ωB97X-D3(BJ) gives gaseous Mo(NtBu)2(OH)2⁻ (doublet, anion of: bis(tert-butylimido)dihydroxomolybdenum) a largest N-Mo-O angle of 115 degrees and a O-Mo-O angle of 83 degrees.

ωB97X-D3(BJ) gives gaseous MoO(Me-amd)2⁻ (doublet, anion of: bis(N,N'-dimethylacetamidinato)oxomolybdenum) (remark: the ion is at best metastable) a largest N-Mo-O angle of 119 degrees.